DFT results

PBEsol predicts that tetragonal Ti3InGa2 (No. 123) has a formation energy of -0.42 eV per atom.